Calculations on Cd2Zn2S3Te (No. 160) with PET-OMat-S (machine-learned potential) yield a bulk modulus of 51 GPa.
With PBEsol, we obtain for LaCuAuGe2 (I-4m2) a bulk modulus of 106 GPa.
Calculations on Pb4S3Se (No. 11) with PBEsol yield a bulk modulus of 58 GPa.
Calculations on CaAuAl (No. 189) with PBEsol yield a bulk modulus of 73 GPa.
With PBEsol, we obtain for CuAgAl2Te4 (No. 82) a bulk modulus of 54 GPa.
Calculations on MnGaB (No. 65) with MACE-MPA-0 (machine-learned potential) yield a bulk modulus of 159 GPa.
With HSE06, we obtain for MoNi4 (I4/m) a bulk modulus of 245 GPa.
With SevenNet-l3i5 (machine-learned potential), we obtain for HfNiGe (No. 216) a bulk modulus of 136 GPa.
With PBEsol, we obtain for W5RuPt4 (No. 123) a bulk modulus of 325 GPa.
Calculations on PbTi2O5 (No. 59) with PBEsol yield a bulk modulus of 54 GPa.
With PET-OMat-S (machine-learned potential), we obtain for In5GeSeS3 (Cm) a bulk modulus of 39 GPa.
Calculations on TiV2Ru (No. 216) with PBEsol yield a bulk modulus of 214 GPa.
With PBEsol, we obtain for CuClI (P-1) a bulk modulus of 18 GPa.
Calculations on Ca2Pd3Sb (No. 194) with PBEsol yield a bulk modulus of 98 GPa.
With PET-MAD-S 1.6+D3(BJ) (machine-learned potential), we obtain for NaLi2AgI4 (No. 121) a bulk modulus of 18 GPa.
With PBEsol, we obtain for Mn4CuAl5 (P4/mmm) a bulk modulus of 143 GPa.
Calculations on Sr2Ag2ZrS5 (No. 12) with SevenNet-0+D3(BJ) (machine-learned potential) yield a bulk modulus of 64 GPa.
Calculations on Gd4MnFe3Si4 (No. 121) with MACE-MPA-0 (machine-learned potential) yield a bulk modulus of 83 GPa.
With GFN1-xTB (tight binding), we obtain for Ga2Al2P3As (No. 35) a bulk modulus of 61 GPa.
Calculations on TaRhCoZn (I-4m2) with PBEsol yield a bulk modulus of 235 GPa.
With PET-MAD-S 1.6 (machine-learned potential), we obtain for Cs2TlSb (Imm2) a bulk modulus of 13 GPa.
With r2SCAN, we obtain for Mn4Fe2PtNi3 (No. 99) (remark: doubtful: it relaxed to a cell whose proportions differ from the given one's by over 8%) a bulk modulus of 150 GPa.
Calculations on TaSiTe (No. 129) with rVV10 yield a bulk modulus of 57 GPa.
Calculations on Pd5Sn (No. 155) with PBEsol yield a bulk modulus of 188 GPa.